Simulation summary

Within r2SCAN+rVV10, single Sr atom on S-deficient freestanding monolayer 1T-HfS2, one S atom removed from the top surface (as adsorbed, bottom-side approach) (remark: this method missed its lab check) is found to have a height relative to the layer mid-plane (negative below) of -3.18 Å.

Within r2SCAN+rVV10, single Ag atom on unsupported 1H-phase WSe2 monolayer with one W atom removed (at its energetically most favourable site) is found to have a height relative to the layer mid-plane (negative below) of 0.00 Å, a Bader partial charge of silver of 0.35 e, a Hirshfeld magnetic moment of Ag of 0.25 μ_B, a net spin magnetization of 3 μ_B, a shortest Ag-Se distance of 2.58 Å and a shortest Ag-W distance of 3.06 Å.

single Sr atom on Se-deficient freestanding monolayer 1T-PtSe2, one Se atom removed from the top surface (transition-state structure for through-plane migration across the sheet) was studied in r2SCAN+rVV10, where its height relative to the layer mid-plane (negative below) equals 0.75 Å, its Bader partial charge of strontium equals 1.48 e, its shortest Sr-Pt distance equals 2.78 Å, its shortest Sr-Se distance equals 3.04 Å and its E_def of the sheet equals 5.11 eV.